{"formula": "α-cristobalite SiO₂(101) surface with 4.9 single silanol groups per nm²", "case": "C atom (in C8H23N4Ta; bonded to 3 H and N; one of 7 alike) of the adsorbed product of the step O-Ta(NMe2)4* + H → O-Ta(NMe2)3(NMeCH2)* + H2 (earlier: Ta(NMe2)5 binds at O-H and loses NMe2 as HNMe2), surface coverage 0.61 nm⁻²", "xc": "r2SCAN on r2SCAN+rVV10 geometries", "remark": "the product may have lower forms", "ground-state partial charge on C from Bader analysis [e]": 0.31, "final-state Bader charge of C, including the core-hole charge [e]": -0.76, "core-hole-induced increase in the adsorbate's Bader electron count (overestimates CT)": 0.08, "range of initial-state C 1s core-level shifts among like atoms (max − min) [eV]": 0.62}
{"formula": "hydroxylated (1̄11) face of monoclinic-phase ZrO₂ bearing 4.5 bridging OH groups per square nanometer", "case": "C atom (bonded to H and 2 N; C-N 1.33 to 1.34 Å) of intact adsorbed 1,2,4-triazole, surface coverage 0.75 nm⁻²", "xc": "r2SCAN on r2SCAN+rVV10 geometries", "ground-state partial charge on C from Bader analysis [e]": 1.10, "final-state Bader charge of C, including the core-hole charge [e]": -0.18, "core-hole-induced increase in the adsorbate's Bader electron count (overestimates CT)": 0.13}
{"formula": "4H-SiC", "sg": "P63mc", "case": "Sc on Si's site next to interstitial C, 4H polytype, charge -1, on the Si site with 4 C at 1.88 to 1.89 Å and the C site with 4 Si at 1.89 Å, atom: C with 3 Si at 1.80 to 1.81 Å and 1 Sc at 2.14 Å, 2.1 Å from the defect", "xc": "r2SCAN meta-GGA", "ground-state q_Bader(C) [e]": -2.68, "C Bader charge variation ΔQ with respect to the perfect lattice [e]": 0.05}
{"formula": "hydroxylated (1̄11) face of monoclinic-phase HfO₂ bearing 2.3 terminal and 2.3 bridging OH groups per square nanometer", "case": "C atom (in C2H6ClSi; bonded to 3 H and Si; one of 2 alike) of reacted SiMe2Cl2 (split into C2H6ClSi (on Hf and O) and Cl (on Hf)), surface coverage 0.76 nm⁻²", "xc": "r2SCAN on r2SCAN+rVV10 geometries", "remark": "other products may be lower", "ground-state partial charge on C from Bader analysis [e]": -0.77, "final-state Bader charge of C, including the core-hole charge [e]": -1.41, "core-hole-induced increase in the adsorbate's Bader electron count (overestimates CT)": 0.15, "range of initial-state C 1s core-level shifts among like atoms (max − min) [eV]": 0.33}
{"formula": "adsorbate-free Ru(0001)", "case": "C atom (bonded to 2 H and 2 C) of intact adsorbed Si(nPr)(OMe)3, surface coverage 0.63 nm⁻²", "xc": "r2SCAN on r2SCAN+rVV10 geometries", "ground-state partial charge on C from Bader analysis [e]": 0.12, "final-state Bader charge of C, including the core-hole charge [e]": -1.04, "core-hole-induced increase in the adsorbate's Bader electron count (overestimates CT)": 0.34}
{"formula": "Si₀.₅Ge₀.₅(100)-(2×1):Cl with one Cl per dimer atom", "case": "C atom (bonded to 2 C and N) of intact adsorbed aniline, surface coverage 0.82 nm⁻²", "xc": "r2SCAN on r2SCAN+rVV10 geometries", "remark": "one random arrangement of the alloy", "ground-state partial charge on C from Bader analysis [e]": 0.19, "final-state Bader charge of C, including the core-hole charge [e]": -0.90, "core-hole-induced increase in the adsorbate's Bader electron count (overestimates CT)": 0.17}